First-principles data

1. intermediate in the aqueous cleavage of the In-O bond of In(OH)2(H2O)-OIn(OH)2(H2O) (a cluster model of In2O3) by H2O2 (keeping its O-O bond), 3 further explicit waters, etchant at 1 mol/L, a path on which the metal first binds the new group; at this point: with the bond whole and a new group other than water on the metal: B3LYP-D4/C-PCM r(In–O_leaving) 2.198 Å